formula, case, theory, remark, result
clean CoSi2(111) surface with Si–Co–Si trilayer termination, "Cl atom (in Cl2Sn; bonded to Sn, and to Si of the surface; one of 2 alike) of reacted SnCl4 (split into Cl2Sn (on Co and Si) and 2 × Cl (on Co and Si)), surface concentration Γ = 0.91 nm⁻²", r2SCAN ΔSCF on r2SCAN+rVV10 geometries, "its lab check passed, but had no case like this; other products may be lower", "Cl 2p3/2 binding energy (referenced to the Fermi level, calibrated to one measured line) 198.62 eV"
clean (-111)-oriented monoclinic HfO2 surface, "Cl atom (bonded to 2 Hf of the surface) of reacted SiMeCl3 (split into CH3Cl2Si (on Hf and O) and Cl (on Hf)), surface concentration Γ = 0.76 nm⁻²", r2SCAN ΔSCF on r2SCAN+rVV10 geometries, "its lab check passed, but had no case like this; other products may be lower", "Cl 2p3/2 binding energy (referenced to the vacuum level of the adsorbate-free surface, calibrated to one measured line) 203.58 eV"
clean (110) surface of tantalum, "Cl atom (in BCl2; bonded to B) of the adsorbed product of the step BCl3 → BCl2* + Cl*, surface concentration Γ = 0.81 nm⁻²", RPBE ΔSCF on r2SCAN+rVV10 geometries, "its lab check passed, but had no case like this; the product may have lower forms", "Cl 2p3/2 binding energy (referenced to the Fermi level, calibrated to one measured line) 199.11 eV"
clean 4H-SiC (11-20), "Cl atom (in BCl2; bonded to B, and to Si of the surface) of reacted BCl3 (split into BCl2 (on C and Si) and Cl (on Si)), surface concentration Γ = 0.93 nm⁻²", PBEsol ΔSCF on r2SCAN+rVV10 geometries, "its lab check passed, but had no case like this; other products may be lower", "Cl 2p3/2 binding energy (referenced to the vacuum level of the adsorbate-free surface, calibrated to one measured line) 206.21 eV"
pristine NiAl(110), "Cl atom (bonded to Nb) of intact adsorbed NbCl5, surface concentration Γ = 1.08 nm⁻²", RPBE ΔSCF on r2SCAN+rVV10 geometries, "its lab check passed, but had no case like this; a charge-transfer final state, so the main line may lie higher", "Cl 2p3/2 binding energy (referenced to the Fermi level, calibrated to one measured line) 197.55 eV"
bare Pd(111), "Cl atom (bonded to Mo, and to Pd of the surface; one of 2 alike) of intact adsorbed MoO2Cl2, coverage 0.95 per nm²", PBEsol ΔSCF on r2SCAN+rVV10 geometries, "its lab check passed, but had no case like this; at best metastable, as a reacted form is lower", "Cl 2p3/2 binding energy (referenced to the Fermi level, calibrated to one measured line) 198.26 eV"
model 2 of the amorphous SiO2/amorphous InGaZnO4 heterostructure, added Cl atom (bonded to 2 Zn at 2.22 to 2.33 Å and 1 In at 2.61 Å; 0.7 Å into the amorphous InGaZnO4 from the interface) at an O vacancy with added 2 Cl (charge 0; 1.9 Å into the amorphous InGaZnO4 from the interface) in a stack, PBEsol ΔSCF on HSE06 geometries, atoms' shifts narrowly missed their lab check; one small model of the interface; includes a wider rearrangement of the stack, "Cl 2p3/2 peak position (binding energy, amorphous InGaZnO4 VBM at zero, calibrated to one experimental peak) 198.46 eV"
hydroxylated α-Al2O3(0001) (15.3 bridging OH/nm²), "Cl atom (in Cl2OV; bonded to V; accepting an H bond from O; Cl-V 2.24 Å) of the adsorbed product of the step O-H* + VOCl3 → O-VOCl2* + HCl, surface concentration Γ = 0.73 nm⁻²", r2SCAN ΔSCF on r2SCAN+rVV10 geometries, "its lab check passed, but had no case like this; the product may have lower forms", "Cl 2p3/2 binding energy (referenced to the vacuum level of the adsorbate-free surface, calibrated to one measured line) 202.60 eV"